c-Si, $\mathrm{Nb_{Si}}$ center, q = -1, S = 1, ~T$_d$ by r²SCAN on HSE06 geometries => net spin on all the Nb atoms 1.32 electrons, net spin on all the Si atoms 0.68 electrons